Calculated properties

amorphous InGaZnO4, Zn atom (neighbours O at 1.85, 1.86 and 2.04 Å; nearest metal Ga at 2.94 Å; 2.52 Å from the defect) at an O vacancy (charge +2; the missing O was bonded to 2 In, 1 Ga and 1 Zn; nearest metals Zn at 2.5 Å, In at 2.5 Å, Ga at 2.7 Å, In at 2.8 Å and Zn at 3.1 Å) / LAK ΔSCF on r2SCAN geometries (remark: not checked against measurements; a learned potential made the glass; without the cell's charged background, about 0.2 eV higher per unit of positive charge) / core-level Zn 2p binding-energy shift (relative to its element's mean in the defect-free film): 0.61 eV